Calculated properties

At the LDA level, PtAg [P6̄m2] shows a density of states within about 0.2 eV of the Fermi energy of 0.394 states/eV per atom and an average Fermi velocity of 8.653 10⁵ m/s. According to GFN1-xTB (tight binding), Ga₅AlN₆ [P3m1] has a compression modulus of 97 GPa. According to PBE, Bh CoPt has a calculated VBM–CBM gap of 0.00 eV. Experiment gives CoPt (P4/mmm) a band gap of 0 eV (metallic, no gap). At the HSE06 level, Ti₂N₂ClBr [Pmm2] shows a calculated VBM–CBM gap of 1.58 eV. According to PET-OMAD-S (machine-learned potential), ZrTa₃Si₄ [Pmm2] (at p = 8 GPa) (remark: doubtful: it relaxed to a cell whose proportions differ from the given one's by over 8%) has a cell volume per atom of 15.4 Å^3/atom. At the WC level, IrCo₂ [Immm] (biaxially strained by +4.5% in the (010) plane) shows a magnetization M of 0.00 μB per atom. At the PBE level, Ga₃AlPAs₃ [Amm2] (-1.6% uniaxial strain parallel to [010]) shows a length of lattice vector a of 4.023 Å, a cell parameter along the b axis of 7.911 Å, a c-axis lattice parameter of 11.43 Å, a crystallographic density D_x of 4.489 g/cc, a mean nearest-neighbour distance of 2.427 Å and a shortest Al nearest-neighbour distance of 2.444 Å. According to PBE, PtNiAgCu₅ [Pmm2] (+1.5% uniaxial strain parallel to [001]) has a cell volume per atom of 13.0 Å^3/atom. At the PBEsol level, NaGe₅ [P4̄2₁m] shows a cell volume per atom of 20.4 Å^3/atom. At the TPSS level, In₂CuSn₃ [P6₃/mmc] (remark: doubtful: it includes the strain energy of another functional's geometry) shows a formation energy per atom of 0.06 eV per atom. According to rev-vdW-DF2, Cu2PbSnTe5 [P3m1] has a calculated VBM–CBM gap of 0.00 eV. According to LDA, ZrMoSe₃Te [P3m1] (remark: doubtful: it includes the strain energy of another functional's geometry) has a formation energy per atom of -0.75 eV per atom.